{"formula": "subsurface interstitial F under the Al/Sc-terminated Al3Sc(111) surface", "case": "the most weakly bound atom of an adsorbed layer of 4.6 F atoms/nm² (4 per cell), with the others left on the surface, most stable site up to 2.15 Å deep", "xc": "rev-vdW-DF2", "remark": "metastable, as a structure with another adatom moved lies lower", "largest F-induced displacement of a host atom (all F atoms in the cell combined) [angstrom]": 0.91, "host-lattice strain energy per cell due to all F atoms [eV]": 1.50}
{"formula": "gas-phase reaction Hf(NMe2)3(OiPr) → Hf(NMe2)3(OH) + propene", "xc": "r2SCAN-D4//PBE0-D3(BJ)", "remark": "not checked against measurements", "HTS − H_reactants at 298 K, single step [kJ mol⁻¹]": 247.9}
{"formula": "one Pb atom on free-standing graphene with a four-atom vacancy (one C plus its three nearest neighbours removed) whose 6 rim atoms each carry one H", "xc": "r2SCAN+rVV10", "remark": "this method missed its lab check", "Eb at the lowest-energy site, relative to the free atom (positive = bound) [eV]": 1.28, "energy at the penetration transition state, referenced to the free atom [eV]": 0.41, "energy relative to bulk Pb at its deepest site [eV]": 1.83, "energy change on moving one Pb atom from the bulk to the transition state for crossing the sheet [eV]": 3.51, "energy of the lowest-energy site referenced to the adatom on the pristine sheet [eV]": -0.80, "saddle-point energy for permeation through the sheet, relative to an adatom on the pristine sheet [eV]": 0.88}
{"formula": "Heusler LiAg2In", "sg": "Fm-3m", "case": "(111) top surface, current along [10-1], single crystal with fully diffuse surfaces", "xc": "r2SCAN + a Boltzmann size-effect model", "remark": "not checked against measurements; its bulk resistivity comes from a calculation that missed its lab check", "295 K resistivity of a 5 nm-thick film [uOhm cm]": 17.0, "295 K resistivity of a 10 nm-thick film [uOhm cm]": 12.2, "295 K resistivity of a 20 nm-thick film [uOhm cm]": 9.62}
{"formula": "Gd-Nb co-doped m-HfO₂ (P21/c), 6.25 cat% Gd and 6.25 cat% Nb", "case": "0 GPa, Hf₂₈Gd₂Nb₂O₆₄ quasirandom supercell, single configuration", "xc": "PBEsol", "average clamped static dielectric constant": 19.4, "ε_min^S (static, smallest principal value)": 15.7, "median principal value of the static relative permittivity tensor, constant strain": 20.3, "largest principal low-frequency dielectric constant, clamped (fixed strain)": 22.3}
{"formula": "a vacancy of N at the 180° domain wall on (21-30) in wurtzite GaN", "case": "an IDB* with a kink every 2½ cells, whose step moves those kinks, charge +3, one defect per 87 Å² of wall", "xc": "r2SCAN+rVV10", "remark": "not checked against measurements; one structure has almost no gap; the spin state differs between the structures; an electronic state is unsure; uncorrected for its images' field, which can attract the wall", "binding energy between defect and domain wall, Eb > 0 for attraction [eV]": 0.463, "magnitude of ΔE between the domains on either side of the wall [eV]": 0.000}
{"formula": "In-Ga-Zn oxide (amorphous, 2:1:2 metal atomic ratio)", "case": "In atom (bonded to 4 O; to 5 O without the defect; 3.97 Å from the defect) at an O vacancy holding one H (charge +1; as H on metal; the missing O was bonded to 1 In, 1 Ga and 2 Zn; nearest metals Zn at 2.0 Å, Zn at 2.0 Å, Ga at 2.2 Å, In at 2.9 Å and Zn at 3.1 Å)", "xc": "r²SCAN", "remark": "such values missed their lab check, which had only other elements; a learned potential made the glass; includes a lasting rearrangement of the glass", "¹¹⁵In quadrupolar coupling constant C_Q [MHz]": -258, "η (EFG)": 0.14}
{"formula": "diamond cubic Si", "sg": "Fd-3m", "case": "interstitial Co, in the lowest form on its migration path", "xc": "HSE06", "remark": "the same calculation in r2SCAN missed its lab check", "relaxation volume for q = +1, EF at the VBM [Å³]": 4.5, "V_rel (q = +1, EF = CBM) [Å³]": 1.6}
{"formula": "C–Te pair (neutral atoms, isolated)", "case": "lowest state found, referenced to the free atoms", "xc": "scalar-relativistic ωB97M-V", "remark": "not checked against measurements", "V(r = 1.6 Å) [eV]": -2.565, "V(r = 1.8 Å) [eV]": -4.453}
{"formula": "amorphous In-Ga-Zn oxide (In:Ga:Zn = 2:2:1)", "case": "14 Zn atoms, defect-free, quenched sample 8", "xc": "r²SCAN", "remark": "not checked against measurements; a learned potential made the glass", "site-to-site standard deviation of the initial-state zinc 1s core-level shift [eV]": 0.29, "most negative Zn 1s core-level binding-energy shift from the average (initial-state approximation) [eV]": -0.44, "most positive initial-state Zn 1s chemical shift from the average binding energy of these zinc atoms [eV]": 0.49}
{"formula": "a-InGaZnO₄", "case": "O atom (neighbours Ga at 1.91 Å (which has 4 O), In at 2.08 Å (5 O), Zn at 2.19 Å (4 O), In at 2.38 Å (3 O); 2.98 Å from the defect) at an O vacancy holding one H (charge -1; as H on metal; the missing O was bonded to 3 In and 1 Zn; nearest metals In at 2.1 Å, Zn at 2.3 Å, In at 2.5 Å, In at 2.8 Å and Ga at 3.0 Å)", "xc": "r2SCAN ΔSCF", "remark": "not checked against measurements; a learned potential made the glass; it may ionize in a larger cell; metals trap two of the electrons, and in HSE06 such forms are almost never as stable as charge +1; includes a lasting rearrangement of the glass; without the cell's charged background, about 0.2 eV higher per unit of positive charge", "O 1s XPS binding energy shift vs. the mean over O atoms in the defect-free film [eV]": 0.59}
{"formula": "bare Mo(110) slab", "case": "MoOF4 adsorbed on a full inhibitor layer of bis(dimethylamino)dimethylsilane (bound by SiMe2(NMe2)2 → SiC6H17N2* + ½ H2; 2.0 per nm²), 1.54 nm² periodic slab model", "xc": "optB88-vdW//r2SCAN+rVV10", "remark": "not checked against measurements; the inhibitors move aside, over an unknown barrier", "energy change on adsorption of the intact molecule (negative if bound) [eV]": -3.56}